Computed values

| formula | symmetry | system | theory | remark | result |
|---|---|---|---|---|---|
| Cd2ZnTe2Se | No. 36 | - | r2SCAN and r2SCAN+rVV10 | signs depend on the cell's orientation | linear electro-optic coefficient r33 4.34 pm/V; linear electro-optic coefficient r13 -2.18 pm/V; linear electro-optic coefficient r23 -2.15 pm/V; linear electro-optic coefficient r42 -1.98 pm/V; linear electro-optic coefficient r51 -1.94 pm/V |
| pyrochlore Ca2Nb2O7 | - | - | DFT-r2SCAN | has imaginary modes | most negative vibrational frequency of the lattice -75 cm-1; highest phonon frequency ω_max 895 cm-1 |
| CaAgScS3 | No. 11 | - | DFT-r2SCAN | without LO-TO splitting | highest phonon wavenumber at q = 0 (without LO–TO splitting) 316 cm-1 |
| Hf(SeO3)2 | P21/c | electrons | r2SCAN + SOC | - | thermopower at 600 K for a doping level of 1e+18 cm⁻³ -664 uV/K; thermopower at 600 K for a doping level of 1e+19 cm⁻³ -467 uV/K; thermopower at 600 K for a doping level of 1e+20 cm⁻³ -275 uV/K; thermopower at 600 K for a doping level of 1e+21 cm⁻³ -119 uV/K |
| Nd2Fe2O3Se2 | I4/mmm | at 300 K | DFT-r2SCAN | - | lattice contribution to the thermal conductivity along a within one grain of size 100 nm 4.8 W m-1 K-1; intragrain lattice thermal conductivity along b for a grain size of 100 nm 4.8 W m-1 K-1; lattice thermal conductivity along the c axis within a single 100 nm grain 0.91 W m-1 K-1 |
| YMnAlS4 | No. 74 | evaluated at temperature T = 300 K | DFT-r2SCAN | - | ω at 50% κ_ph accumulation (100 nm grains) 59 cm-1; ω at 90% κ_ph accumulation (100 nm grains) 215 cm-1 |
| Hf2Ni2InBi | No. 122 | - | DFT-r2SCAN | - | max. thickness-shear k² 0.3 %; maximum e_31,f 0.25 C/m2; maximum thin-film energy harvesting figure of merit 0.27 GPa |
| Pb9TiO11 | P4 | holes | r2SCAN + SOC | - | thermopower at 600 K for a doping level of 1e+18 cm⁻³ 693 uV/K; thermopower at 600 K for a doping level of 1e+19 cm⁻³ 495 uV/K; thermopower at 600 K for a doping level of 1e+20 cm⁻³ 298 uV/K; thermopower at 600 K for a doping level of 1e+21 cm⁻³ 107 uV/K |
| ordered CdTe0.5S0.5 | No. 115 | - | r2SCAN+rVV10 | - | centroid of the Cd-projected phonon DOS 96 cm-1; centroid of the Te-projected phonon DOS 112 cm-1; centroid of the S-projected phonon DOS 233 cm-1 |
| DyCrO3 | Pnma | at 300 K | r2SCAN+U | - | force from third-order IFCs as % of that from second-order IFCs at classical thermal displacements 14; percent of heat-carrying phonon scattering due to four-phonon processes 8; Wigner coherence term as a percentage of total κ_L 4 |
| La3Ga5NbO14 | C2 | - | DFT-r2SCAN | - | formation enthalpy -2.75 eV/atom |
| Gd2S3-type Sc2O3 | Pnma | holes | r2SCAN + SOC | - | thermopower at 600 K for a doping level of 1e+18 cm⁻³ 753 uV/K; thermopower at 600 K for a doping level of 1e+19 cm⁻³ 555 uV/K; thermopower at 600 K for a doping level of 1e+20 cm⁻³ 357 uV/K; thermopower at 600 K for a doping level of 1e+21 cm⁻³ 160 uV/K |